When a stack of amorphous SiO2 between TiN(001) electrodes with 1.7 more O per nm² (interface 2) is calculated with HSE06 (remark: one small model of the interface; this method failed its lab check), the electron barrier from the Fermi level to the oxide's CBM is 2.77 eV.

When a TiN(001)/a-Al<sub>2</sub>O<sub>3</sub>/TiN(001) MIM stack with an additional O areal density of 5.2 nm⁻² (the stack's interface 2) is calculated with GGA-PBEsol (remark: one small model of the interface; the same calculation in HSE06 failed its lab check), the electron barrier from the Fermi level to the oxide's CBM is 1.51 eV.

When a Pt(111)/a-HfO<sub>2</sub>/Pt(111) stack (the stack's interface 2) is calculated with HSE06 (remark: one small model of the interface; run without spin; this method failed its lab check), the electron barrier from the Fermi level to the oxide's CBM is 3.43 eV.

We ran LAK on a Ru(0001)/a-Al<sub>2</sub>O<sub>3</sub>/Ru(0001) stack (the stack's interface 1) (remark: one small model of the interface; the same calculation in HSE06 failed its lab check) and found that its electron barrier from the Fermi level to the oxide's CBM is 2.05 eV.

We ran LAK on a stack of monoclinic HfO2(010) between Mo(110) electrodes (interface 2) (remark: one small model of the interface; the same calculation in HSE06 failed its lab check) and found that its electron barrier from the Fermi level to the oxide's CBM is 1.28 eV.

We ran GGA-PBEsol on a TiN(001)/a-Ta<sub>2</sub>O<sub>5</sub>/TiN(001) stack (the stack's interface 2) (remark: one small model of the interface; the same calculation in HSE06 failed its lab check) and found that its electron barrier from the Fermi level to the oxide's CBM is 0.56 eV.

When a Ti<sub>3</sub>AlC(001)/a-HfO<sub>2</sub>/Ti<sub>3</sub>AlC(001) stack (the stack's interface 1) is calculated with r²SCAN (remark: one small model of the interface; the same calculation in HSE06 failed its lab check), the electron barrier from the Fermi level to the oxide's CBM is 0.91 eV.

When amorphous Al<sub>2</sub>O<sub>3</sub> sandwiched between W(110) electrodes, with extra oxygen at an areal density of 6.2 atoms/nm² (the stack's interface 1) is calculated with r²SCAN (remark: one small model of the interface; the same calculation in HSE06 failed its lab check), the electron barrier from the Fermi level to the oxide's CBM is 1.11 eV.

We ran r²SCAN on a TaN(001)/a-SiO<sub>2</sub>/TaN(001) MIM stack with an additional O areal density of 4.0 nm⁻² (the stack's interface 2) (remark: one small model of the interface; the same calculation in HSE06 failed its lab check) and found that its electron barrier from the Fermi level to the oxide's CBM is 2.95 eV.

We ran GGA-PBEsol on a stack of monoclinic HfO2(010) between TiN(001) electrodes (interface 1) (remark: one small model of the interface; the same calculation in HSE06 failed its lab check) and found that its electron barrier from the Fermi level to the oxide's CBM is 0.65 eV.

When a stack of monoclinic HfO2(010) between W(110) electrodes (the stack's interface 2) is calculated with HSE06 (remark: one small model of the interface; this method failed its lab check), the electron barrier from the Fermi level to the oxide's CBM is 1.84 eV.

We ran HSE06 on a stack of orthorhombic Hf0.5Zr0.5O2 between TiN(111) electrodes with 5.6 more O per nm² (the stack's interface 2) (remark: one small model of the interface; run without spin; this method failed its lab check) and found that its electron barrier from the Fermi level to the oxide's CBM is 0.96 eV.

When a stack of amorphous Al2O3 between TaN(001) electrodes (interface 1) is calculated with r²SCAN (remark: one small model of the interface; the same calculation in HSE06 failed its lab check), the electron barrier from the Fermi level to the oxide's CBM is 0.44 eV.

We ran GGA-PBEsol on a Pt(111)/a-Al<sub>2</sub>O<sub>3</sub>/Pt(111) stack (the stack's interface 1) (remark: one small model of the interface; the same calculation in HSE06 failed its lab check) and found that its electron barrier from the Fermi level to the oxide's CBM is 2.15 eV.

When a TiN(001)/a-ZrO<sub>2</sub>/TiN(001) stack (the stack's interface 1) is calculated with HSE06 (remark: one small model of the interface; this method failed its lab check), the electron barrier from the Fermi level to the oxide's CBM is 0.99 eV.

When a stack of orthorhombic Hf0.5Zr0.5O2 between W(001) electrodes (the stack's interface 1) is calculated with GGA-PBEsol (remark: one small model of the interface; the same calculation in HSE06 failed its lab check), the electron barrier from the Fermi level to the oxide's CBM is 0.59 eV.

We ran LAK on a TaN(001)/a-HfO<sub>2</sub>/TaN(001) MIM stack with an additional O areal density of 4.8 nm⁻² (the stack's interface 1) (remark: one small model of the interface; the same calculation in HSE06 failed its lab check) and found that its electron barrier from the Fermi level to the oxide's CBM is 1.32 eV.